DFT results

When 3L-WS2 in the AbA-BcB-AbA configuration (registry given bottom first, anions in caps, symmetric dual-gate FET doping, electronic T = 300 K, frozen ions, top-minus-bottom vacuum offset with both sides extrapolated to the slab center (halfway between the outermost atoms)) is calculated with rev-vdW-DF2 with spin-orbit coupling (remark: the same calculation in r2SCAN+rVV10 missed its lab check), the step in electrostatic potential with 3×10¹³ excess electrons per cm² is 0.0 mV.
When 3L-WSe2 in the AbA-BcB-AbA configuration (registry given bottom first, anions in caps, symmetric dual-gate FET doping, electronic T = 300 K, frozen ions, top-minus-bottom vacuum offset with both sides extrapolated to the slab center (halfway between the outermost atoms)) is calculated with LDA (remark: the same calculation in r2SCAN+rVV10 missed its lab check), the step in electrostatic potential with 3×10¹³ excess electrons per cm² is 0.0 mV.